At the DFT-r2SCAN level, NbNi2Pd intermetallic in Pmmn shows a colour CIELAB (L*) of 81, a colour CIELAB (a*) of 0.00, a colour CIELAB (b*) of -1 and a colour CIELAB (C*) of 1. According to r2SCAN+rVV10, Bi6AtO12 in R-3 has an electron density of states mass of 3.9 m_e, an effective density of conduction states at 300 K of 1.9e+20 per cm³, a distance to the next conduction band of its spin of 2.45 eV, a distance to the conduction bottom of the other spin of 2.51 eV, a hole mass of 4.3 m_e and a hole density of states mass of 5.2 m_e. According to r2SCAN+rVV10, the rubidium plutonium zirconium sulfide Rb2Pu2ZrS6 in C2/m has an electrons per atom (filled shells, Rb 4p) of 6.0, a band centre from the valence band top (filled shells, Rb 4p) of -11.40 eV, an electrons per atom (filled shells, Pu 6d) of 2.0, an electrons per atom (filled shells, Pu 5f) of 5.3, a band centre from the valence band top (filled shells, Pu 5f) of -0.59 eV and an electrons per atom (filled shells, Zr 4d) of 2.5. At the DFT-r2SCAN level, Fe3Rh2 intermetallic in I4/mmm shows a site moments (Rh) of 1.07 μB.